Calculated properties

Crystal & Space group & Case & Functional & Result \\
\hline
InBP$_{2}$ & R3m, no. 160 & $\mathrm{S_{P}}$ center (next to 3 B), doped with 6.25% sulfur & r²SCAN & lattice parameter a 3.726 Å; c 37.44 Å; relative change in volume per atom 1.908 % \\
Fe3Ni & I4/mmm & - & r²SCAN & lattice parameter a 3.460 Å; c 7.802 Å \\
CaYPd5Ge2 & P4/mmm & - & r²SCAN & lattice parameter a 4.236 Å; c 8.913 Å \\
Zr2CoNi & P21/m & - & r²SCAN & lattice parameter a 5.218 Å; unit cell dimension b 4.035 Å; c 6.485 Å; cell angle beta (conventional cell) 107.8 degrees \\